In3NiRh2(10-10) (space group No. 164), 11.6 Å thin film
functional: HSE06
work function: 4.17 eV